formula, symmetry, method, remark, enthalpy of mixing ΔH_mix from the Fm-3m end members InP and GaP [meV per atom]
GaInP2, P4/mmm, HSE06, -, 53.02
InGa3P4, Pm-3m, HSE06, doubtful: the cell and its end members may not have kept one structure, 44.01